First-principles data

With HSE, we obtain for oxygen in an interstitial position neighboring a monovacancy (O(i)–V(Ge)) in diamond-cubic Ge [Fd-3m, No. 227] (at the measured lattice, charge -1, spin 1/2, about Cs symmetry, nucleus: Ge with 3 Ge at 2.46 to 2.55 Å, 3.19 Å from the atom with the most spin) (remark: probably depends on the cell's size; sensitive to the k-mesh; the isotropic part lacks core polarization) a ⁷³Ge principal hyperfine coupling constant of smallest magnitude of -242 MHz, a germanium-73 hyperfine tensor eigenvalue with the middle absolute value of -244 MHz and a largest-magnitude principal value of the ⁷³Ge hyperfine tensor of -262 MHz.
Calculations on a silicon vacancy neighboring a substitutional phosphorus impurity at the germanium site (VSi–PGe) in zinc blende Si0.5Ge0.5 (an ordered alloy, charge -2, spin 1/2, about Cs symmetry, nucleus: Ge with 4 Si at 2.41 to 2.44 Å, 4.19 Å from the atom with the most spin, mean of 2 alike) with HSE (remark: rough, as it's sensitive to the k-mesh; the isotropic part lacks core polarization) yield a ⁷³Ge principal hyperfine coupling constant of smallest magnitude of -9.89 MHz, a germanium-73 hyperfine tensor eigenvalue with the middle absolute value of -10.2 MHz and a largest-magnitude principal value of the ⁷³Ge hyperfine tensor of -15.3 MHz.
With HSE, we obtain for an oxygen divacancy (VO–VO) in α-quartz GeO2 (charge +1, spin 1/2, about C1 symmetry, nucleus: Ge with 4 O at 1.70 to 1.92 Å, part of the defect, 4.74 Å from the atom with the most spin) (remark: this charge is never the stable one; the isotropic part lacks core polarization) a ⁷³Ge principal hyperfine coupling constant of smallest magnitude of -0.02 MHz, a germanium-73 hyperfine tensor eigenvalue with the middle absolute value of 0.05 MHz and a largest-magnitude principal value of the ⁷³Ge hyperfine tensor of 0.05 MHz.